GLLB-SC run on CuTaS3 (space group Pnma), -1.5% uniaxial strain along [001] finished: electron effective mass m* = 0.94 m_0
LDA run on YGaN2 (space group P3m1) finished: electron effective mass m* = 0.15 m_0